compound	symmetry	case	theory	remark	result
Mn2Ga2AlIn	Amm2, No. 38	-	DFT (PBEsol)	-	cell volume per atom 16.6 Å³/atom
SrIr2P2	P3_2, No. 145	-	DFT (PBEsol)	-	calculated max. energy gap near EF 0.374 eV; calculated gap between the highest occupied and lowest unoccupied levels 0.374 eV
Sr3Mg2Au4Ga2	P-3m1, No. 164	V_Sr^{×} defect (next to 6 Au, 3 Ga and 3 Mg), supercell size: 44 atoms	SCAN+rVV10	-	N(E) within ~0.4 eV of EF 0.465 states/eV per atom
Sc5As4S(1 0 0) surface	I4/m, No. 87	8.5 Å thin film	HISS	-	N(E) within ~0.2 eV of EF 0.233 states/eV per atom
Cs3IrO4	I4/mmm, No. 139	Rh_Ir defect, 1-in-4 replacement	HSE06 hybrid DFT	doubtful	calculated max. energy gap near EF 1.006 eV
Ba2PdAu3Ga4	P-4m2, No. 115	Pd_Ga^{×} defect (site 1 of 3), supercell size: 30 atoms	r2SCAN meta-GGA	-	mean outward NN displacement Δr around the defect 0.110 Å; largest displacement of a host atom 0.151 Å
CuAg5Sn2Sb2	Pm, No. 6	-	PET-OMat-S (machine-learned potential)	-	isotropic shear modulus μ (Hill approximation) 12.74 GPa; E_VRH 35.90 GPa; maximum zone-centre phonon frequency ω_max of the modelled cell 147.2 1/cm; ΔE_mix vs. P21/m Ag3SnSb and P21/m Cu3SnSb 7.633 meV atom⁻¹; isotropic Poisson ratio (VRH) 0.409; polycrystalline longitudinal elastic wave velocity vl 3.133 km/s
RbNaHgF6	P312, No. 149	-	r2SCAN meta-GGA	doubtful: the cells may differ in a second way, such as a distortion that only some of them made, so their differences needn't come from the stated change	minimum interatomic distance 2.080 Å
Co2PtNi4(1 0 0) surface	Imm2, No. 44	6.3 Å thin film	r2SCAN meta-GGA	-	magnetization M 1.09 μB per atom
Zr5Pb3O	P6_3/mcm, No. 193	V_Pb^{×} defect, supercell size: 36 atoms	HSE06 hybrid DFT	-	N(E) within ~0.4 eV of EF 0.483 states/eV per atom
HfNbTi2C4(0 1 0) surface	Cm, No. 8	7.8 Å thin film	HSE06 hybrid DFT	doubtful: it includes the strain energy of another functional's geometry	surface energy per unit area 3.77 J m-2
TiSn2S2Se4	C2/m	sheet, 2 layers	HISS	-	ionization potential 6.49 eV
Rh2PdCu9	P4/mmm	Au substituting for Cu (site 3 of 4), 1 in 36	DFT (PBEsol)	-	energy of substitution 0.17 eV
Ti3Ni4	R-3, No. 148	Lu_Ti defect, 1-in-12 replacement	r2SCAN+rVV10	doubtful: it includes the strain energy of another functional's geometry	energy of substitution 0.29 eV
ZrMoSi(1 0 0) surface	Pnma, No. 62	13.9 Å thin film	r2SCAN meta-GGA	-	mean nearest-neighbour (NN) spacing 2.583 Å; z_max − z_min of the slab's atomic positions 12.88 Å; minimum interatomic distance 2.418 Å
EuPtGe3	I4mm	(100) surface, 8.9 Å film	SevenNet-l3i5 (machine-learned potential)	-	surface energy per unit area 0.60 J m-2
Fe5CoNi4	-	(110) slab, ~8 Å slab cut parallel to {310} of the tetragonal parent structure, with Pt occupying the outermost Fe sites	DFT (PBEsol)	-	E_vac − EF 4.72 eV
Ti2ZnO	P2_1/m, No. 11	Ti_i^{×} defect, 32-atom supercell, referenced to the pure elements	r2SCAN meta-GGA	-	defect formation energy 2.00 eV
GeSi2	I4_1/amd, No. 141	-	HSE06 hybrid DFT	-	calculated bandgap 1.03 eV
Cd3Hg2Se2Te3	Cm, No. 8	-	HSE06 hybrid DFT	-	calculated lowest direct band-gap energy E_dir 0.678 eV
Mn2As2O7	C2/m	(110) surface, 15.7 Å film	HSE06 hybrid DFT	not the ground state	electron affinity (EA) 3.74 eV
Be12Mo	I4/mmm, No. 139	V_Be^{×} defect (14-fold site), 52-atom cell, Mo-rich growth conditions	SevenNet-0 (machine-learned potential)	-	defect formation energy 0.65 eV
La3AlO	Pm-3m	neutral H interstitial, 40-atom cell	r2SCAN meta-GGA	-	N(E) within ~0.4 eV of EF 0.653 states/eV per atom
Mg2FeGa3	P6_3/mmc, No. 194	-	r2SCAN meta-GGA	doubtful	isotropic shear modulus μ (Hill approximation) 33.58 GPa; E_VRH 87.68 GPa; elastic constant C11 120.5 GPa; elastic constant C12 61.57 GPa; elastic constant C13 52.16 GPa; elastic constant C33 106.5 GPa